Simulation summary

| compound | space group | system | theory | remark | result |
|---|---|---|---|---|---|
| Al5P2Sb3 | I-4m2 | (100) surface, 4.2 Å film | HSE12s | doubtful: it includes the strain energy of another functional's geometry | surface energy 0.58 J/m² |
| FeGe4Pt3Y2 | P-4m2 | - | PBEsol+DMFT | - | largest lasting moment of a d shell in the paramagnet 0.750 μB; largest instantaneous moment of a d shell 1.918 μB |
| Mg5AuZn2 | Fmmm | neutral Mg-on-Zn antisite, 32-atom cell, from the pure elements | PET-MAD-S 1.6 (machine-learned potential) | - | formation energy 0.97 eV |
| tetragonal scheelite BiO4V | I41/a | point defect Ni_V, 1 of 4 replaced | HSE06 hybrid DFT | doubtful: the cells may differ in a second way, such as a distortion that only some of them made, so their differences needn't come from the stated change | theoretical widest gap near the Fermi level 0.738 eV; theoretical gap between filled and empty levels 0.000 eV |